Task: estimate the the Boltzmann equation for a metal (r²SCAN, scaled by Ziman's formula, with PBEsol's spin-orbit correction) result for protactinium carbide (No. 225) (spin-orbit: if heavy).
Answer: Ziman resistivity ρe-ph at T = 77 K (r²SCAN plus SOC correction, if any) 1.88 μΩ·cm

Task: estimate the the Boltzmann equation for a metal (r²SCAN, scaled by Ziman's formula, with PBEsol's spin-orbit correction) result for TiSiTe (P4/nmm) (spin-orbit: if heavy).
Answer: Ziman resistivity ρe-ph at T = 77 K (r²SCAN plus SOC correction, if any) 2.18 μΩ·cm

Task: estimate the the Boltzmann equation for a metal (r²SCAN, scaled by Ziman's formula, with PBEsol's spin-orbit correction) result for TiP-type HfAs (spin-orbit: if heavy).
Answer: Ziman resistivity ρe-ph at T = 77 K (r²SCAN plus SOC correction, if any) 8.41 μΩ·cm

Task: estimate the the Boltzmann equation for a metal (r²SCAN, scaled by Ziman's formula, with PBEsol's spin-orbit correction) result for Hf3B3N (R-3m) (spin-orbit: if heavy).
Answer: Ziman resistivity ρe-ph at T = 77 K (r²SCAN plus SOC correction, if any) 2.63 μΩ·cm

Task: estimate the the Boltzmann equation for a metal (r²SCAN, scaled by Ziman's formula, with PBEsol's spin-orbit correction) result for ScHf₂ZrN₄ (No. 123) (spin-orbit: if heavy).
Answer: Ziman resistivity ρe-ph at T = 77 K (r²SCAN plus SOC correction, if any) 1.61 μΩ·cm

Task: estimate the the Boltzmann equation for a metal (r²SCAN, scaled by Ziman's formula, with PBEsol's spin-orbit correction) result for PtTeSe (P3m1) (spin-orbit: if heavy).
Answer: Ziman resistivity ρe-ph at T = 77 K (r²SCAN plus SOC correction, if any) 9.32 μΩ·cm

Q: What does the Boltzmann equation for a metal (r²SCAN, scaled by Ziman's formula, with PBEsol's spin-orbit correction) give for Sc₃Sb₂Te (No. 194) (spin-orbit: if heavy)?
A: The Ziman resistivity ρe-ph at T = 77 K (r²SCAN plus SOC correction, if any) is 3.89 μΩ·cm.

Q: What does the Boltzmann equation for a metal (r²SCAN, scaled by Ziman's formula, with PBEsol's spin-orbit correction) give for Pd₅Zn₅Sb (No. 156) (spin-orbit: if heavy)?
A: The Ziman resistivity ρe-ph at T = 77 K (r²SCAN plus SOC correction, if any) is 3.10 μΩ·cm.